formula; case; method; remark; mean energy of the lowest Fe d minority-channel level in the conduction band above the VB edge [eV]; bottom of the lowest minority-spin Fe d level in the conduction band, above the valence band edge [eV]; E_top(lowest minority-spin Fe d, CB) − E_VBM [eV]; occupation of the lowest minority-spin Fe d level in the conduction band [%]; share on Fe of the lowest minority-spin Fe d level in the conduction band [%]
2H-stacked WSe2 (P63/mmc) in which iron substitutes for 4.17% of the tungsten atoms (impurity density 6.7×10²⁰ cm⁻³); bulk layered compound, periodically repeated neutral dopant, undoped r2SCAN+rVV10 lattice parameters, site symmetry -6m2, scalar-relativistic; LAK on r²SCAN+rVV10 geometries; "not checked against measurements; another form is close in energy, and other methods may prefer it; the valence band edge is ill-defined"; 1.53; 1.33; 1.73; 0.0; 49